Calculated properties

[HSE06 hybrid DFT] As2CaO6 in P-31m, #162: mean atomic volume = 11.5 A^3/atom
[r2SCAN meta-GGA] ordered Mg0.75Zn0.25Te in I-42m, #121, neutral Va_Zn: change in total cell magnetization due to one vacancy = 2 μ_B